Calculated properties

GaPSZn (R3m, no. 160) by HSE06+D3 -> theoretical bandgap energy 2.79 eV
AgAsF6 (Fm-3m, no. 225) by hybrid DFT (HSE06) -> theoretical bandgap energy 3.91 eV
zinc indium tin oxide ZnIn2SnO6 (Ibca, no. 73) by DFT (r2SCAN) -> V/N 12.4 Å³ per atom
nickel gallium silicide Ni6GaSi (P4/mmm, no. 123), (112) slab by DFT (r2SCAN) -> adsorption energy E_ads of H at the r2SCAN level -0.93 eV, adsorption energy E_ads of S at the r2SCAN level -1.99 eV, r2SCAN-calculated ΔΔE_ads(H − S) 1.06 eV
Ti3Sn7O20 (Cmmm) by r2SCAN+rVV10 -> modulus of elasticity in shear 103 GPa, Young's modulus 268 GPa
ClHOTh (P-3m1, no. 164) by HSE06+D3 -> magnetic moment per atom 0.00 μ_B/atom
CaGeN (R-3m, no. 166), elements: metals by DFT (r2SCAN) -> lowest energy change on exchanging the positions of two dissimilar atoms 4.26 eV
Y6In3O (Cmc21) by DFT (r2SCAN) -> magnetic moment per atom 0.00 μ_B/atom